Calculations on FeAsP in Pmn21 with r²SCAN yield a one-dimensional r.m.s. amplitude of vibration of iron atoms at 298 K of 0.050 Å, a one-dimensional r.m.s. amplitude of vibration of arsenic atoms at 298 K of 0.057 Å and a one-dimensional r.m.s. amplitude of vibration of phosphorus atoms at 298 K of 0.058 Å. Calculations on VAlSr$_2$O$_5$ in Ima2, no. 46 (at 300 K) with r2SCAN+U yield a κ$_L$ of 4.6 W m-1 K-1, a κ$_L$ (isotopically pure) of 4.6 W m-1 K-1, a lattice contribution to the thermal conductivity with 100 nm grains of 3.2 W m-1 K-1, a lattice contribution to the thermal diffusivity of 1.9 mm²/s, a volumetric heat capacity at constant volume of 2.45 MJ/(m³ K) and a mode-heat-capacity-weighted average anharmonic linewidth as a percentage of frequency of 2.1.